Simulation summary

| crystal | symmetry | functional | result |
|---|---|---|---|
| hexagonal Ti<sub>4</sub>GaSiC<sub>2</sub> | P-6m2, #187 | DFT (r2SCAN) | unscreened plasma energy of free electrons 3.62 eV; least unscreened plasma energy over polarisations 2.91 eV; lowest plasmon 17.21 eV; sunlight absorbed by an opaque piece 47 %; daylight through a 10 nm film 26 %; width of hyperbolic range 0.00 eV |
| monoclinic Y<sub>4</sub>Sb<sub>2</sub>PTe | P2/m, #10 | r2SCAN+rVV10 | unscreened plasma energy of free electrons 3.58 eV; least unscreened plasma energy over polarisations 3.49 eV; lowest plasmon 0.94 eV; width of clear window above plasmon 0.01 eV; sunlight absorbed by an opaque piece 63 %; daylight through a 10 nm film 43 % |
| YNi2Al5 | I4/mmm | DFT (r2SCAN) | unscreened plasma energy of free electrons 5.40 eV; least unscreened plasma energy over polarisations 4.37 eV; lowest plasmon 16.28 eV; sunlight absorbed by an opaque piece 42 %; daylight through a 10 nm film 29 %; width of hyperbolic range 0.00 eV |
| tetragonal Ti<sub>2</sub>CoRh | P4/mmm, #123 | DFT (r2SCAN) | unscreened plasma energy of free electrons 3.57 eV; least unscreened plasma energy over polarisations 2.51 eV; lowest plasmon 13.92 eV; sunlight absorbed by an opaque piece 45 %; daylight through a 10 nm film 27 %; width of hyperbolic range 0.00 eV |
| rhombohedral Ca<sub>4</sub>Pt<sub>2</sub>AgAu | R-3m, #166 | DFT (r2SCAN) | unscreened plasma energy of free electrons 5.30 eV; lowest plasmon 5.67 eV; plasmonic quality −ε1/ε2 at 633 nm 0.50; sunlight absorbed by an opaque piece 37 %; daylight through a 10 nm film 38 %; width of hyperbolic range 0.00 eV |
| Mn<sub>2</sub>NiGa martensite | I-4m2, #119 | DFT (r2SCAN) | unscreened plasma energy of free electrons 3.09 eV; lowest plasmon 16.38 eV; sunlight absorbed by an opaque piece 46 %; daylight through a 10 nm film 22 %; width of hyperbolic range 0.00 eV; mean interband ε2 from 800 to 2500 nm 28 |
| RhPtIn2 | P4/mmm | DFT (r2SCAN) | unscreened plasma energy of free electrons 6.35 eV; least unscreened plasma energy over polarisations 5.25 eV; lowest plasmon 14.33 eV; sunlight absorbed by an opaque piece 43 %; daylight through a 10 nm film 34 %; width of hyperbolic range 0.00 eV |
| hexagonal PrCuIn | P-62m, #189 | DFT (r2SCAN) | unscreened plasma energy of free electrons 2.86 eV; least unscreened plasma energy over polarisations 2.30 eV; lowest plasmon 12.47 eV; sunlight absorbed by an opaque piece 44 %; daylight through a 10 nm film 22 %; width of hyperbolic range 0.00 eV |
| orthorhombic TaP<sub>3</sub> | Imm2, #44 | DFT (r2SCAN) | unscreened plasma energy of free electrons 1.65 eV; least unscreened plasma energy over polarisations 1.09 eV; sunlight absorbed by an opaque piece 55 %; daylight through a 10 nm film 32 %; width of hyperbolic range 0.00 eV; mean interband ε2 from 800 to 2500 nm 14 |
| LaY2Si6 | P6/mmm | DFT (r2SCAN) | unscreened plasma energy of free electrons 5.97 eV; least unscreened plasma energy over polarisations 4.67 eV; lowest plasmon 15.17 eV; plasmonic quality −ε1/ε2 at 633 nm 0.86; sunlight absorbed by an opaque piece 31 %; daylight through a 10 nm film 24 % |
| Ta3Mn4Ga | P4/mmm | DFT (r2SCAN) | unscreened plasma energy of free electrons 3.65 eV; least unscreened plasma energy over polarisations 1.41 eV; lowest plasmon 20.82 eV; sunlight absorbed by an opaque piece 43 %; daylight through a 10 nm film 16 %; width of hyperbolic range 0.19 eV |
| rhombohedral YPd<sub>4</sub>Al<sub>3</sub> | R-3m, #166 | DFT (r2SCAN) | unscreened plasma energy of free electrons 5.40 eV; least unscreened plasma energy over polarisations 4.60 eV; lowest plasmon 14.82 eV; plasmonic quality −ε1/ε2 at 633 nm 1.4; sunlight absorbed by an opaque piece 29 %; daylight through a 10 nm film 44 % |
| LaTiGe3 | P63/mmc | DFT (r2SCAN) | unscreened plasma energy of free electrons 2.81 eV; lowest plasmon 15.57 eV; sunlight absorbed by an opaque piece 47 %; daylight through a 10 nm film 19 %; width of hyperbolic range 0.00 eV; mean interband ε2 from 800 to 2500 nm 30 |
| hexagonal Zr<sub>2</sub>NbB<sub>6</sub> | P6/mmm, #191 | DFT (r2SCAN) | unscreened plasma energy of free electrons 6.56 eV; lowest plasmon 21.39 eV; sunlight absorbed by an opaque piece 40 %; daylight through a 10 nm film 29 %; width of hyperbolic range 0.00 eV; mean interband ε2 from 800 to 2500 nm 22 |
| Sc3AuN | R-3c | DFT (r2SCAN) | unscreened plasma energy of free electrons 2.88 eV; least unscreened plasma energy over polarisations 2.68 eV; lowest plasmon 12.35 eV; sunlight absorbed by an opaque piece 57 %; daylight through a 10 nm film 38 %; width of hyperbolic range 0.00 eV |
| β-Mn-type Mo<sub>3</sub>Co<sub>2</sub>N | - | DFT (r2SCAN) | unscreened plasma energy of free electrons 1.71 eV; sunlight absorbed by an opaque piece 36 %; daylight through a 10 nm film 12 %; mean interband ε2 from 800 to 2500 nm 63 |
| Pt2Cu2Au | Cmmm | DFT (r2SCAN) | unscreened plasma energy of free electrons 6.52 eV; least unscreened plasma energy over polarisations 5.19 eV; plasmonic quality −ε1/ε2 at 633 nm 0.77; sunlight absorbed by an opaque piece 28 %; daylight through a 10 nm film 24 %; width of hyperbolic range 0.00 eV |
| tetragonal VFe<sub>6</sub>Ge | P4/mmm, #123 | DFT (r2SCAN) | unscreened plasma energy of free electrons 4.16 eV; least unscreened plasma energy over polarisations 3.26 eV; lowest plasmon 16.76 eV; sunlight absorbed by an opaque piece 39 %; daylight through a 10 nm film 18 %; width of hyperbolic range 0.00 eV |
| orthorhombic Ca<sub>2</sub>CuGeSi<sub>2</sub> | Fmmm, #69 | DFT (r2SCAN) | unscreened plasma energy of free electrons 2.09 eV; least unscreened plasma energy over polarisations 1.63 eV; lowest plasmon 14.13 eV; sunlight absorbed by an opaque piece 58 %; daylight through a 10 nm film 25 %; width of hyperbolic range 0.00 eV |
| monoclinic Y<sub>3</sub>Cu<sub>2</sub>Au<sub>4</sub> | C2/m, #12 | DFT (r2SCAN) | unscreened plasma energy of free electrons 5.04 eV; least unscreened plasma energy over polarisations 3.86 eV; lowest plasmon 11.83 eV; plasmonic quality −ε1/ε2 at 633 nm 1.1; sunlight absorbed by an opaque piece 33 %; daylight through a 10 nm film 45 % |
| trigonal YMgAlGe<sub>2</sub> | P3m1, #156 | DFT (r2SCAN) | unscreened plasma energy of free electrons 1.77 eV; least unscreened plasma energy over polarisations 1.46 eV; lowest plasmon 14.78 eV; sunlight absorbed by an opaque piece 53 %; daylight through a 10 nm film 26 %; width of hyperbolic range 0.00 eV |
| LaRu3Ga2 | P6/mmm | DFT (r2SCAN) | unscreened plasma energy of free electrons 5.36 eV; least unscreened plasma energy over polarisations 4.43 eV; lowest plasmon 14.17 eV; plasmonic quality −ε1/ε2 at 633 nm 0.45; sunlight absorbed by an opaque piece 34 %; daylight through a 10 nm film 29 % |
| rhombohedral V<sub>2</sub>RuN | R3m, #160 | DFT (r2SCAN) | unscreened plasma energy of free electrons 4.05 eV; least unscreened plasma energy over polarisations 3.61 eV; lowest plasmon 12.23 eV; plasmonic quality −ε1/ε2 at 633 nm 0.14; sunlight absorbed by an opaque piece 33 %; daylight through a 10 nm film 8 % |
| SrCaAu10 | Pmmm | DFT (r2SCAN) | unscreened plasma energy of free electrons 6.00 eV; least unscreened plasma energy over polarisations 4.83 eV; plasmonic quality −ε1/ε2 at 633 nm 0.36; sunlight absorbed by an opaque piece 32 %; daylight through a 10 nm film 40 %; width of hyperbolic range 0.00 eV |